silver carbonate (Ag2CO3) (#11), under biaxial strain of -1.5% in the (010) plane
functional: DFT-PBEsol
energy relative to the unstrained cell: 1.606 meV/atom
mean in-plane stress, positive in tension: -1.407 GPa